Calculated properties

At the r2SCAN meta-GGA level, Ti solute atom in the Σ7 (321)/[-111] symmetric tilt GB in face-centred cubic Cu (solute replacing Cu at 0.5 Å from the GB plane, coverage of 1 atom per 0.96 nm²) (remark: this method missed its lab check) shows a segregation energy from substitutional solution in bulk copper (negative when the solute is bound) of -0.32 eV.